{"compound": "tetragonal Mg-Pt-Cu compound Mg₄PtCu", "space_group": "I422, tetragonal", "method": "vdW-DF3-opt2", "near-Fermi-level density of states (DOS, window half-width ≈ 0.4 eV) [states/eV per atom]": 0.398}